bixbyite indium oxide, pair made of a native oxygen interstitial and a native oxygen interstitial (O_i–O_i), C1 geometry, q = 0
functional: DFT-r2SCAN
minimum O-O bond distance at the defect site: 1.486 angstrom
bond length O-O (the 2nd shortest at the defect): 1.488 Å
total spin moment m_spin: 0 Bohr magnetons